Computed values

| compound | symmetry | system | theory | remark | result |
|---|---|---|---|---|---|
| Mn1 N1 | #225 | - | GGA-PBE | not the ground state | volume 8.7 Å3/atom |
| Co3 Fe2 Ni3 | #166 | - | EAM (force field) | - | volume 11.3 Å3/atom |
| Cd4SbB3O10 | Cm | -2% biaxial strain in the (010) plane | LDA | - | CBM effective mass 0.91 m0 |
| Al1 As2 Ga1 | #8 | - | GGA-PBE | doubtful: it includes the strain energy of another functional's geometry | ΔE vs. Pm order -0.205 meV/atom |
| S1 Se1 Sn2 | #25 | +2% biaxial strain in the (001) plane, other dimensions held | GGA-PBE | - | E_strained − E_unstrained 6.425 meV/atom; average in-plane normal stress (+ tensile, − compressive) 1.972 GPa |
| orthorhombic SiS2 | - | - | LDA | - | CBM effective mass 0.87 m0 |
| Ge1 Mg1 O2 | #99 | at 1.5 GPa | HSE06@PBE | - | computed bandgap energy 2.10 eV |
| Ge3 N8 Si3 | #174 | +1.5% biaxial strain in the (0001) plane, other dimensions held | GGA-PBEsol | - | CBM effective mass 0.34 m0 |
| Ge4 Ni1 Pt3 Ti4 | #160 | +3% biaxial strain in the (0001) plane | r²SCAN | doubtful: the k-points may have missed a band edge, or a crossing of bands | CBM effective mass 2.83 m0 |
| Al4 Cd1 Mg1 O8 | #216 | - | GGA-PBEsol | - | mass density 4.390 g cm⁻³; mean nearest-neighbor separation 1.944 Å; lattice parameter along the a axis 8.261 Å; ⟨dNN⟩ (Mg site, 4-fold coordination) 1.991 Å |
| S3 Se5 W4 | #156 | +2.25% uniaxial strain along [0001] | r2SCAN+D3(BJ) | - | harmonic average of the effective mass of holes over crystal directions 0.899 m0; E_strained − E_unstrained 1.304 meV/atom; σ_uniaxial (tensile > 0) 0.987 GPa |
| Co2 Ni1 | #8 | +1% uniaxial strain along [001] | r²SCAN | - | density of states within about 0.2 eV of the Fermi energy 0.824 states/eV per atom; spin polarisation of the electronic states near the Fermi level -69.51 %; maximum local spin moment 1.899 μ_B; E_strained − E_unstrained 0.786 meV/atom; σ_uniaxial (tensile > 0) 2.547 GPa |
| Au3 Cu5 Sb8 | #164 | +1% biaxial strain in the (0001) plane | MACE-MPA-0 (machine-learned potential) | - | E_strained − E_unstrained 1.541 meV/atom; average in-plane normal stress (+ tensile, − compressive) 1.145 GPa |
| Al1 In1 S3 | #8 | - | LDA | - | harmonic average of the effective mass of holes over crystal directions 0.749 m0 |
| Cd2GeSiO6 | R3 | - | GGA-PBEsol | - | E_f -1.83 eV/atom |
| SrC2-I | - | -3% uniaxial strain along [110] | GGA-PBEsol | - | computed lowest direct bandgap 2.050 eV |